DFT results

crystal; case; functional; remark; min. optical phonon freq. at Γ (40 atoms/cell, no NAC) [cm⁻¹]; highest Γ-point optical phonon frequency (40-atom cell, without LO-TO splitting) [cm⁻¹]
(Y, Al) co-substituted perovskite CaTiO3 (6 Y on Ca sites and 6 Al on Ti sites per 8 formula units); one quasi-random cell, stress-free, space group Pm; PBEsol; not checked against measurements; 96; 773
perovskite SrTiO3 with 4 Ba for Sr in 8 formula units; one quasi-random cell, (001) film at +1% biaxial strain, space group Ama2; PBEsol; "not checked against measurements; for one orientation of the dopants"; 82; 794